r²SCAN gives ordered Mg0.25Hg0.75Se(100) (P-43m) a surface energy σ of 0.16 J m-2.

r²SCAN predicts that the (110) surface of AlWO4 (C2/m) has a surface energy σ of 1.63 J m-2.

r²SCAN gives Ti2BN(101) (Cmcm) a surface energy σ of 2.15 J m-2.

r²SCAN gives Rh3Bi4(20-1) (C2/m) a surface energy σ of 0.65 J m-2.

r²SCAN predicts that SrLaMgTaO6(111) (P21) has a surface energy σ of 1.38 J m-2.

r²SCAN predicts that the (10-11) surface of Re2O7 (R-3) has a surface energy σ of 0.08 J m-2.

r²SCAN gives RbTaF6(11-20) (R-3) a surface energy σ of 0.12 J m-2.

r²SCAN predicts that the (112) surface of HfIrGe (Pnma) has a surface energy σ of 1.72 J m-2.

r2SCAN+rVV10 gives the (001) surface of Tl3CdCl5 (C2/m) a surface energy σ of 0.26 J m-2.

r²SCAN gives Pt8Ag(2-1-12) (P-31m) a surface energy σ of 1.70 J m-2.

r²SCAN predicts that the (101) surface of GaAl2BO6 (Pnma) has a surface energy σ of 1.58 J m-2.

r²SCAN gives the (10-1) surface of NiHf15O32 (P1) (no spin) (remark: may be polar) a surface energy σ of 1.66 J m-2.

r²SCAN gives Sc3Ni5B2(111) (P4/mbm) a surface energy σ of 1.98 J m-2.

r²SCAN gives MnFeAl3Si(001) (Amm2) (remark: may be polar) a surface energy σ of 1.76 J m-2.

r²SCAN predicts that Ir4Cu2Ga9(11-20) (P31m) has a surface energy σ of 1.21 J m-2.

r²SCAN gives the (10-12) surface of YCu2 (P6/mmm) a surface energy σ of 1.35 J m-2.